DFT results

According to LDA, a freestanding sheet of Hf1 S2 Se2 Sn1 (space group Cm) (2 layers thick) has a theoretical band gap of 0.00 eV.
According to HSE06@PBE, a freestanding sheet of Se1 Sn2 Te1 (space group C2/m) (2 layers thick) has a theoretical band gap of 1.04 eV.
At the HSE06@PBE level, C1 Ge1 O6 Si1 (space group P2) shows a theoretical band gap of 6.17 eV.
According to r²SCAN+D4, a freestanding sheet of Ga1 In1 S1 Se1 (space group R3m) (layer count 1) has a theoretical band gap of 1.79 eV.
According to HSE06@PBE, the (110) facet of orthorhombic tridymite (SiO₂) (space group C222₁) (13.0 Å thick) has a theoretical band gap of 3.94 eV. In the lab, bulk SiO2 (amorphous, fused silica) shows a band gap of 9.0 eV (298 K).
According to LDA, a freestanding sheet of S1 Te1 W1 (space group P3̄m1) (2 layers thick) has a theoretical band gap of 0.39 eV.
According to PBEsol, ZnSc2O4 (space group R3m) has a theoretical band gap of 3.40 eV.
According to PBE, Al3 Ni2 Ti1 (space group P3̄m1) has a theoretical band gap of 0.00 eV.
At the PBEsol level, Al1 Co2 Rh1 (space group Pmmm) shows a theoretical band gap of 0.00 eV.
According to HSE06@PBE, Ge2 Sn1 Te3(010) (space group Cm) (6.5 Å thick) has a theoretical band gap of 0.84 eV.
At the HSE06 level, Hg2 S1 Te2 Zn1(010) (space group Imm2) (8.8 Å thick) shows a theoretical band gap of 1.28 eV.
At the TPSS level, Y2InCu3O6 (space group C2/m) shows a theoretical band gap of 1.94 eV.